First-principles data

According to r²SCAN on HSE06 geometries, the Ta_{Al} defect in 2H-aluminium nitride (charge -1, spin 3/2, about Cs symmetry, nucleus: Al with 4 N at 1.85 to 1.91 Å, 3.34 Å from the atom with the most spin) (remark: sensitive to the k-mesh) has an aluminum-27 nuclear quadrupole coupling eQV_zz/h of -3.69 MHz and a spin-up minus spin-down electron count in the atom's Voronoi cell of 0.018 electrons.
At the HSE level, the Zn_{Al}–H_{i} complex in alpha-aluminium oxide (space group R-3c) (charge -1, spin 1/2, about C3 symmetry, nucleus: Al with 6 O at 1.85 to 1.98 Å, 3.68 Å from the atom with the most spin, mean of 3 alike) (remark: this charge is never the stable one) shows an aluminum-27 nuclear quadrupole coupling eQV_zz/h of 2.07 MHz, a η_Q of 0.43, a spin-up minus spin-down electron count in the atom's Voronoi cell of 0.002 electrons, a l = 0 projected spin population in the atom's PAW sphere of 0.001 electrons and a local p-channel spin population (PAW-sphere projection) of 0.001 electrons.